First-principles data

UNiP2 (space group #129) by mTASK -> calculated Eg 0.00 eV
Pt2Cu3Ag3 (space group #166), 2/2 SL by PET-OMat-S (machine-learned potential) -> heat of formation -0.02 eV per atom
Sr6Sn2O (space group P-3m1) by PBEsol -> bulk modulus 32 GPa
cubic CaNbO3 by r2SCAN -> ρ 4.705 g cm⁻³, average distance from each atom to its closest neighbor 2.164 angstrom, a 3.997 angstrom, mean nearest-neighbour (NN) distance of calcium for a coordination number of 12 2.827 angstrom
TaZn2Tl (space group #123) by SevenNet-l3i5 (machine-learned potential) -> mean atomic volume 17.5 A^3/atom
NbWB4 (space group #160), 1/1 SL by rSCAN (remark: doubtful: it includes the strain energy of another functional's geometry) -> heat of formation -0.51 eV per atom
Rb2CuAuC4 (space group #123), 1/1 SL by PBEsol (remark: doubtful: differences from other cells or methods may come from unequal k-meshes, smearings or other settings) -> reflectance (589 nm) 24.20 %
NbVRu3Ge2 (space group #160), 1/1 SL by PBEsol -> electronic density of states near the Fermi level (within about 0.4 eV) 0.278 states/eV per atom
CdTiAlGa (space group #47), 3/3 SL by LDA -> electronic density of states near the Fermi level (within about 0.4 eV) 0.410 states/eV per atom
LuScMn2Ru2Si2Ge2 (space group #3), 2/2 SL by PBEsol -> mean atomic volume 15.7 A^3/atom
Hf4C2TeSe (space group #160), 1/1 SL by r2SCAN -> electronic density of states near the Fermi level (within about 0.4 eV) 0.166 states/eV per atom
Zn2CrWN4 (space group #156), 2/2 SL by PBEsol -> calculated Eg 0.00 eV
Sr4CdInSi2 (space group #25), 2/2 SL by LDA -> electronic density of states near the Fermi level (within about 0.4 eV) 0.617 states/eV per atom
YTaIr2Sb2 (space group #31) by PBE0 -> calculated Eg 2.20 eV
La2Y2Mg2AlGa (space group Pma2), 2 + 2 superlattice by revTPSS -> calculated Eg 0.00 eV
Al4N2PAs (space group Amm2) by PBEsol -> electronic density of states near the Fermi level (within about 0.4 eV) 0.148 states/eV per atom
Ti2CoRhCu2 (space group #38), 1/1 SL by r2SCAN -> electronic density of states near the Fermi level (within about 0.4 eV) 0.455 states/eV per atom
BaCaHg2Ge2 (space group #164), 1/1 SL by PBEsol -> mean atomic volume 26.0 A^3/atom
Ti2As (space group #139) by PBEsol -> mean atomic volume 15.5 A^3/atom
zircon-type GdVO4 by r2SCAN -> heat of formation -3.29 eV per atom
Cu2AuGaSe4 (space group #121) by TASK -> electronic density of states near the Fermi level (within about 0.4 eV) 0.549 states/eV per atom
Ba2ZrPbO6 (space group #12) by SevenNet-l3i5 (machine-learned potential) -> mean atomic volume 15.9 A^3/atom
ordered YSi1.5Ge1.5 (space group #12), 2/2 SL by r2SCAN -> mean nearest-neighbour (NN) distance of germanium for a coordination number of 2 2.555 angstrom, mean nearest-neighbour (NN) distance of silicon for a coordination number of 2 2.467 angstrom
Hf3Zr3Pt4Ni2 (space group #2), 2/2 SL by LDA -> electronic density of states near the Fermi level (within about 0.4 eV) 0.731 states/eV per atom